Calculated properties

A neutral V$_{\mathrm{Ge}}$ center in Ge2 Mo2 Ru3 Si3 (space group P2/m, #10) (30-atom cell) was studied in DFT-LDA, where its density of electronic states g(E) within roughly 0.4 eV on either side of the Fermi level equals 0.539 states/eV per atom.

a (001)-oriented Sc3 Se1 surface (space group Cmcm, #63) (4.2 Å film) was studied in r2SCAN meta-GGA, where its surface energy equals 1.55 J m⁻².

Within r2SCAN meta-GGA, F substituting for O (next to 3 Hf and 3 Zr) in Hf3Zr9O4 (space group R32) (1 in 8) is found to have a substitution energy E$_{sub}$ of 2.05 eV.

B4 Ga1 Ge1 Mn10 (space group I422, #97) was studied in PET-OMat-S (machine-learned potential), where its transverse elastic wave velocity in the polycrystal equals 3.941 km s⁻¹ and its θ$_D$ from the mean sound velocity equals 594.9 K.

A neutral V$_{\mathrm{Sb}}$ center (5-fold site) in Pd1 Sb3 Zr2 (space group P$\bar{4}$m2, #115) (24-atom cell, from the pure elements) was studied in HSE06 hybrid DFT (remark: doubtful: it includes the strain energy of another functional's geometry), where its formation energy E$_f$ equals 2.62 eV.

The (100) surface of CuInTe2 (space group Pmn21) (8.8 Å film) was studied in r2SCAN meta-GGA, where its surface energy equals 0.30 J m⁻².

Within r2SCAN meta-GGA, a (110)-oriented Cu1 Hf1 Ir1 Sc1 surface (space group F$\bar{4}$3m, #216) (9.1 Å film) is found to have a density of electronic states g(E) within roughly 0.2 eV on either side of the Fermi level of 0.657 states/eV per atom.

Within r2SCAN meta-GGA, the (001) surface of Ag2Cu7 (space group I4/mmm) (15.2 Å film) is found to have an average nearest-neighbor distance of 2.524 angstrom, a film thickness measured between the outermost atomic centers of 12.90 angstrom and a shortest nearest-neighbor distance of 2.470 angstrom.

Within r2SCAN meta-GGA, CsNaPbF6 (space group P312) is found to have a calculated widest band gap in the vicinity of the Fermi level of 4.524 eV and a calculated HOMO-LUMO energy gap ΔE$_{HL}$ of 4.524 eV.

Within r2SCAN meta-GGA, a Cu$_{\mathrm{Cd}}$ center in Cd1 Mg2 O4 Zn1 (space group I$\bar{4}$2m, #121) (1 in 8) (remark: doubtful: the run may have ended in a false, metastable or unconverged electronic or spin state) is found to have a largest on-site spin moment of 0.632 Bohr magnetons.

Co1 Fe2 Sn3 (space group Cmmm, #65) was studied in PBEsol+DMFT, where its largest local d moment surviving at long times in the paramagnet equals 1.582 Bohr magnetons and its largest instantaneous d-shell magnetic moment equals 2.195 Bohr magnetons.

The (001) surface of Ag2In (space group Pnma) (13.2 Å film) was studied in HISS, where its calculated energy gap equals 0.00 eV.